First-principles data

We ran r2SCAN+SOC on Hf2Co3 (Cmce) and found that its magnetocrystalline anisotropy constant is 0.45 MJ/m³ and its magneto-crystalline anisotropy energy E$_{MCA}$ is 0.070 meV per magnetic atom.

When Ca$_{3}$Fe$_{2}$O$_{5}$Cl$_{2}$ (I4/mmm, No. 139) is calculated with r2SCAN+SOC, the magnetocrystalline anisotropy constant is -0.31 MJ/m³ and the magneto-crystalline anisotropy energy E$_{MCA}$ is -0.16 meV per magnetic atom.

We ran r2SCAN meta-GGA on Au8GeSb2 (C2/m) and found that its electric field gradient V$_{zz}$ at Ge is 1.86 ×10²¹ V/m².

We ran r2SCAN+SOC on Fe2Rh9Cu (P4/mmm) and found that its magnetocrystalline anisotropy constant is -0.27 MJ/m³ and its magneto-crystalline anisotropy energy E$_{MCA}$ is -0.14 meV per magnetic atom.

When P4/nmm BiOBr(001) on I4/mcm SrS2(001) is calculated with r2SCAN+rVV10 with HSE06 band edges (remark: this method missed its lab check), the CBO (film relative to the substrate) is -2.03 eV.

We ran r2SCAN meta-GGA on the 189Os Mössbauer spectrum of SrFeOsO$_{6}$ (P312, No. 149) and found that its eQV_zz(Os) is -7.26 mm/s, its electric field gradient V$_{zz}$ at Os is -10.2 ×10²¹ V/m² and its EFG asymmetry parameter η at the Os site is 0.00.

We ran r2SCAN meta-GGA on Ba$_{2}$LaAu$_{6}$ (P6/mmm, No. 191) and found that its electric field gradient V$_{zz}$ at Au is 29.3 ×10²¹ V/m², its EFG asymmetry parameter η at the Au site is 0.34, its Au NQCC (absolute value) is 387 MHz and its highest-frequency Au NQR line is 197 MHz.

We ran r2SCAN+rVV10 on P4/mmm MnPt(001) on Im-3m Fe(100) and found that its separation work is 5.20 J m⁻² and its Φ(film) − Φ(substrate) is 1.36 eV.

When Ga$_{3}$Pu(BO$_{3}$)$_{4}$ (C2, No. 5) is calculated with r2SCAN meta-GGA, the ΔE$_{f}$ with SOC is -2.530 eV/atom.

When the 193Ir Mössbauer spectrum of BaIrAl$_{3}$ (Imma, No. 74) is calculated with r2SCAN meta-GGA, the quadrupole splitting ΔE$_{Q}$ of Ir is -2.15 mm/s, the electric field gradient V$_{zz}$ at Ir is -12.4 ×10²¹ V/m² and the EFG asymmetry parameter η at the Ir site is 0.92.

We ran r2SCAN meta-GGA on the 197Au Mössbauer spectrum of Sr$_{4}$Cu$_{3}$Au (Pmm2, No. 25) and found that its quadrupole splitting ΔE$_{Q}$ of Au is 1.75 mm/s, its electric field gradient V$_{zz}$ at Au is 15.6 ×10²¹ V/m² and its EFG asymmetry parameter η at the Au site is 0.59.

When a S atom occupying a F lattice site in SbO$_{2}$F (Cc, No. 9) is calculated with DD-RSH-CAM (remark: further charges may be stable), the (+/0) donor level below the conduction band is 1.08 eV.

When TaPd$_{4}$Au$_{4}$ (I4/mmm, No. 139) is calculated with r2SCAN meta-GGA, the electric field gradient V$_{zz}$ at Au is 7.08 ×10²¹ V/m², the EFG asymmetry parameter η at the Au site is 0.36, the Au NQCC (absolute value) is 93.7 MHz and the highest-frequency Au NQR line is 47.8 MHz.

We ran HSE06 hybrid DFT on PrZn3P3 (P63/mmc) and found that its a-axis electrical conductivity per relaxation time σ/τ of the undoped material at 300 K is 0.00046 ×10¹⁸ per Ω m s, its a-axis electrical conductivity per relaxation time σ/τ of the undoped material at 600 K is 0.11 ×10¹⁸ per Ω m s, its a-axis electrical conductivity per relaxation time σ/τ of the undoped material at 900 K is 0.90 ×10¹⁸ per Ω m s, its c-axis electrical conductivity per relaxation time σ/τ of the undoped material at 300 K is 0.00025 ×10¹⁸ per Ω m s and its c-axis electrical conductivity per relaxation time σ/τ of the undoped material at 600 K is 0.051 ×10¹⁸ per Ω m s.

We ran HSE06+SOC on electron transport in PbTe (P6$_{3}$/mmc, No. 194) and found that its thermoelectric power at 900 K and a carrier density of 1e+19 cm⁻³ is -6 μV K⁻¹.

We ran r2SCAN+rVV10 on the 193Ir Mössbauer spectrum of IrVSe$_{4}$ (Cm, No. 8) and found that its quadrupole splitting ΔE$_{Q}$ of Ir is 1.53 mm/s, its electric field gradient V$_{zz}$ at Ir is 9.77 ×10²¹ V/m² and its EFG asymmetry parameter η at the Ir site is 0.32.

We ran r2SCAN meta-GGA on Ag$_{3}$Au$_{2}$Bi$_{2}$ (C2/m, No. 12) and found that its electric field gradient V$_{zz}$ at Au is 6.13 ×10²¹ V/m², its EFG asymmetry parameter η at the Au site is 0.83, its Au NQCC (absolute value) is 81.1 MHz and its highest-frequency Au NQR line is 45.0 MHz.

We ran r2SCAN meta-GGA on NiRh$_{6}$Ir (P4/mmm, No. 123) and found that its electric field gradient V$_{zz}$ at Ir is -1.36 ×10²¹ V/m² and its EFG asymmetry parameter η at the Ir site is 0.00.

When AlAsO$_{4}$ (I$\bar{4}$, No. 82) (at a temperature of 300 K) is calculated with r2SCAN meta-GGA, the cutoff frequency for 50% of the phonon heat transport in 100 nm grains is 82 cm-1 and the cutoff frequency for 90% of the phonon heat transport in 100 nm grains is 183 cm-1.

When MgCrF$_{5}$ (P2$_{1}$/c, No. 14) is calculated with r2SCAN+SOC, the orbital magnetic moment of chromium with spins along [−0.16 0 1] is -0.024 μ_B and the orbital magnetic moment of chromium with spins along [1 0 0.29] is -0.027 μ_B.

We ran HSE06+SOC on valence-band holes in LiH$_{3}$As$_{2}$O$_{7}$ (C2/m, No. 12) (remark: The holes are so heavy that they may hop rather than move in bands, which the calculation assumes) and found that its maximum PF/τ at 300 K is 4.8 ×10¹⁰ W/(m K² s), its maximum PF/τ at 600 K is 7.5 ×10¹⁰ W/(m K² s) and its maximum PF/τ at 900 K is 8.4 ×10¹⁰ W/(m K² s).

When LaYCo$_{2}$Si$_{2}$ (P4mm, No. 99) is calculated with r2SCAN meta-GGA (remark: With all its spins parallel, the crystal lies 1.5 meV per spin above this order in r2SCAN, which is far less than in the model. So its spins don't follow the model, and none of these values can be relied on), the antiferromagnetic transition temperature is 55 K, the magnetic ordering temperature in the mean-field approximation is 86 K, the Weiss constant θ is -77 K, the spin-wave bandwidth is 392 meV, the maximum magnon velocity v$_{max}$ is 100 km/s and the minimum magnon velocity v$_{min}$ is 34 km/s.

We ran r2SCAN+SOC on MnTaVO$_{6}$ (P$\bar{3}$1c, No. 163) and found that its m$_{orb}$(Mn) for M ∥ [1 $\bar{1}$ 0] is -0.003 μ_B.

We ran r2SCAN meta-GGA on the 193Ir Mössbauer spectrum of IrAl$_{3}$ (Cmcm, No. 63) and found that its quadrupole splitting ΔE$_{Q}$ of Ir is 2.88 mm/s, its electric field gradient V$_{zz}$ at Ir is 16.3 ×10²¹ V/m² and its EFG asymmetry parameter η at the Ir site is 0.97.

We ran HSE06+SOC on holes in ZnIn4P4S (R3m) and found that its thermoelectric power at 300 K and a carrier density of 1e+21 cm⁻³ is 25 μV K⁻¹.

We ran r2SCAN meta-GGA on La$_{3}$Au$_{2}$O (C2/c, No. 15) and found that its electric field gradient V$_{zz}$ at Au is 18.2 ×10²¹ V/m², its EFG asymmetry parameter η at the Au site is 0.83, its Au NQCC (absolute value) is 240 MHz and its highest-frequency Au NQR line is 133 MHz.

When RhPt5 (Cmmm) is calculated with r2SCAN meta-GGA, the T$_{C}$ is 430 K.

We ran r2SCAN+rVV10 on Na$_{3}$PtSb$_{2}$ (Immm, No. 71) and found that its electric field gradient V$_{zz}$ at Pt is -22.7 ×10²¹ V/m² and its EFG asymmetry parameter η at the Pt site is 0.48.

We ran r2SCAN+SOC on Mn$_{2}$PdPt$_{9}$ (P4/mmm, No. 123) and found that its magnetocrystalline anisotropy constant is -2.34 MJ/m³ and its magneto-crystalline anisotropy energy E$_{MCA}$ is -1.3 meV per magnetic atom.

We ran r2SCAN meta-GGA on the 193Ir Mössbauer spectrum of La$_{2}$IrZn$_{2}$ (C2/m, No. 12) and found that its quadrupole splitting ΔE$_{Q}$ of Ir is -3.91 mm/s, its electric field gradient V$_{zz}$ at Ir is -25.2 ×10²¹ V/m² and its EFG asymmetry parameter η at the Ir site is 0.22.

When valence-band holes in Ba$_{3}$Sr$_{2}$Si$_{2}$N$_{6}$ (C2/c, No. 15) is calculated with HSE06+SOC, the maximum PF/τ at 300 K is 9.8 ×10¹⁰ W/(m K² s), the maximum PF/τ at 600 K is 18 ×10¹⁰ W/(m K² s) and the maximum PF/τ at 900 K is 20 ×10¹⁰ W/(m K² s).

We ran r2SCAN+rVV10 on the BaZrO$_{3}$(110) (Pm$\bar{3}$m)/BiScO$_{3}$(010) (Cc) interface and found that its interfacial dipole energy is 0.41 eV.